First-principles data

At the r²SCAN+U level, MnLaBaF₇ (space group P1̄) shows an energy of formation of -3.95 eV/atom.
At the r²SCAN level, BaIrO3 (space group Pm-3m) shows an energy of formation of -1.71 eV/atom.
According to r²SCAN, Zn₃MgSe₄ (space group P4̄3m) has an energy of formation of -0.99 eV/atom.
According to r²SCAN+rVV10, TiNiYS₅ (space group P1̄) has an energy of formation of -1.29 eV/atom.
According to r²SCAN, Au₄SrS₃ (space group P2₁/m) has an energy of formation of -0.66 eV/atom.
According to r²SCAN, TlRhO3 (space group Fd-3m) has an energy of formation of -0.89 eV/atom.
According to r²SCAN, Zn3RuO4 (space group I4/mmm) has an energy of formation of -1.13 eV/atom.
According to r²SCAN, IrAl₂O₆ (space group P3̄1c) has an energy of formation of -2.05 eV/atom.
At the r²SCAN+U level, FeNaOF₂ (space group P6₃/mmc) shows an energy of formation of -2.46 eV/atom.
At the r²SCAN level, VSn₃O₅ (space group Pmmn) shows an energy of formation of -1.79 eV/atom.
At the r²SCAN level, NiBa (space group P6₃/mmc) shows an energy of formation of 0.02 eV/atom.
According to r²SCAN+rVV10, Mg2NiP2 (space group P63/mmc) has an energy of formation of -0.56 eV/atom.
According to r²SCAN+U, BaFeAs₂O₈ (space group C2/m) has an energy of formation of -1.80 eV/atom.
At the r²SCAN level, Au₇Fe₂Nb (space group C2/m) shows an energy of formation of 0.01 eV/atom.
According to r²SCAN, Cu₂Li₂O₃ (space group Immm) has an energy of formation of -1.28 eV/atom.
According to r²SCAN+U, Sc₂MnNiO₆ (space group R3) has an energy of formation of -2.76 eV/atom.